DFT results

* low-cristobalite SiO2(101) (single-silanol coverage: 4.9 nm⁻²), band of the O-H stretch of weakly hydrogen-bonded OH bonded to Si (the higher in wavenumber of 2 such; 3 modes per cell) at the reacting site before the step O-H* + SiPh(OMe)3 → O-SiPh(OMe)2* + MeOH, 1.6 nm² per periodic cell: DFT (PBEsol) (remark: not checked against measurements; rough, from few k-points) IR intensity per cell summed over both in-plane directions 1200 km/mol